Simulation summary

compound & case & method & median free path (heat carriers) [nm] & median speed (heat carriers) [km/s] & median lifetime (heat carriers) [ps] \\
\hline
Rh2O3(II)-type Al₂O₃ & at 600 K & r2SCAN & 10 & 5.7 & 1.6 \\